With HSE06//r2SCAN+rVV10, we obtain for a reorganized amorphous Si3N4 surface with NH2 and NH terminations after displacement of 3.4 NH2 nm⁻² by F (1.16 nm^2 surface supercell) (remark: one patch of a glass that a learned potential made) a vacuum level shift relative to the unmodified surface, referenced to the electrostatic potential deep in the slab of 1.38 eV.
With rev-vdW-DF2//r2SCAN+rVV10, we obtain for initially bare (110)-oriented rutile TiO2 after replacement of 5.2 × 10¹⁴ O atoms/cm² with 2 Cl per atom removed (1.15 nm^2 surface supercell) (remark: a rebuilt layer, which a real surface needn't reach; sensitive to the slab's thickness) a vacuum level shift relative to the unmodified surface, referenced to the electrostatic potential deep in the slab of 0.99 eV.
With RPBE//r2SCAN+rVV10, we obtain for bare buckled-dimer Ge(100), p(2×2) cell, following bromine adsorption to 9.4 × 10¹⁴ cm⁻² (1.28 nm^2 surface supercell) (remark: a rebuilt layer, which a real surface needn't reach; r2SCAN+rVV10 missed its lab check on level shifts) a vacuum level shift relative to the unmodified surface, referenced to the electrostatic potential deep in the slab of 1.21 eV.
Calculations on Si(100) 2×1 with both atoms of every dimer bearing one H, after 1.7 HCl per nm² have adsorbed (1.18 nm^2 surface supercell) with rev-vdW-DF2//r2SCAN+rVV10 (remark: a rebuilt layer, which a real surface needn't reach; r2SCAN+rVV10 missed its lab check on level shifts) yield a vacuum level shift relative to the unmodified surface, referenced to the electrostatic potential deep in the slab of 0.36 eV.